| formula | case | method | remark | absolute difference in defect energy between the two domains [eV] |
|---|---|---|---|---|
| O vacancy at the 180° domain boundary on the (100) plane in polar Pca2₁ ZrO2 | with the tetragonal pattern reversed and the polar layers in register, charge 0, defect at (0.25, 0.75, 0.25) of the non-polar parent's cell, 3-fold O site, one defect per 51 Å² of wall | PBEsol on r2SCAN+rVV10 geometries | not checked against measurements | 0.001 |
| Si_Hf at the 180° domain wall on (100) in polar orthorhombic Hf0.5Zr0.5O2 (space group Pca2_1) | with the tetragonal pattern reversed and the polar layers in register, cations ordered in planes that alternate along c, charge 0, defect at (0, 0, 0) of the non-polar parent's cell, one defect per 51 Å² of wall | PBEsol on r2SCAN+rVV10 geometries | not checked against measurements; the defect partly reverses its neighbours | 0.014 |
| La_Hf–V_O pair at the 180° domain wall lying in the (100) plane of the polar o-phase (Pca2₁) of HfO2 | X2^- mode keeps its sign across the DW, polar layers unshifted, q = +1, pair at (0, 0, 0) and (0.25, -0.25, 0.25) in the nonpolar reference cell, O_3c site, 1 pair/51 Å² of DW | PBEsol on r2SCAN+rVV10 geometries | not checked against measurements; the defect changes its form as the wall passes; the defect's form is only metastable; uncorrected for its images' field, which can attract the wall | 0.464 |
| Y_Hf–V_O pair at the 180° domain wall lying in the (010) plane of the polar o-phase (Pca2₁) of HfO2 | X2^- mode keeps its sign across the DW, polar layers unshifted, q = +1, pair at (0, 0, 0) and (0.25, -0.25, -0.25) in the nonpolar reference cell, O_3c site, 1 pair/53 Å² of DW | PBEsol on r2SCAN+rVV10 geometries | not checked against measurements; uncorrected for its images' field, which can attract the wall; the defect changes its form as the wall passes | 0.099 |
| Al in place of Hf at the 180° domain wall on (010) in polar orthorhombic (Pca21) HfO2 | with the tetragonal pattern kept and the polar layers in register, charge -1, defect at (0, 0, 0) of the non-polar parent's cell, one defect per 53 Å² of wall | r2SCAN+rVV10 | not checked against measurements; uncorrected for its images' field, which can attract the wall | 0.001 |
| Y_Hf–V_O pair at the 180° domain wall lying in the (100) plane of the polar o-phase (Pca2₁) of Hf0.5Zr0.5O2 | tetragonal mode changes sign, polar-layer registry maintained, [001] cation ordering in alternating layers, defect charge +1, coordinates (0, 0, 0) and (0.25, -0.25, 0.25) referred to the paraelectric parent cell, 3-fold coordinated oxygen position, one complex in 51 Å² of wall | HSE06 on r2SCAN+rVV10 geometries | not checked against measurements; uncorrected for its images' field, which can attract the wall | 0.006 |
| Al_Hf at the 180° domain wall on (010) in polar orthorhombic Hf0.5Zr0.5O2 (space group Pca2_1) | tetragonal distortion pattern retained, polar layers in registry, alternating (001) cation planes, q = -1, defect at fractional coordinates (0, 0, 0) of the nonpolar parent, 53 Å² of wall per defect | r2SCAN+rVV10 | not checked against measurements; uncorrected for its images' field, which can attract the wall | 0.000 |
| an interstitial O at the 180° domain wall on (010) in polar orthorhombic (Pca21) Hf0.5Zr0.5O2 | with the tetragonal pattern kept and the polar layers in register, cations ordered in planes that alternate along c, charge -2, defect at (0, 0, 0.5) of the non-polar parent's cell, one defect per 53 Å² of wall | r2SCAN+rVV10 | not checked against measurements; the defect partly reverses its neighbours; the defect changes its form as the wall passes; uncorrected for its images' field, which can attract the wall | 0.000 |
| a vacancy of O at the 180° domain wall on (100) in polar orthorhombic (Pca21) HfO2 | with the tetragonal pattern kept and the polar layers in register, charge 0, defect at (0.25, 0.75, 0.25) of the non-polar parent's cell, 3-fold O site, one defect per 51 Å² of wall | LDA on r2SCAN+rVV10 geometries | not checked against measurements | 0.002 |